{"compound": "rearranged OH-bearing amorphous InGaZnO4 slab with 0.9 Cl atoms per nm² in place of OH", "system": "1.16 nm² surface cell", "method": "r2SCAN+rVV10", "remark": "one patch of a glass that a learned potential made", "modification-induced vacuum level shift, measured against the potential deep inside the slab [eV]": 0.51}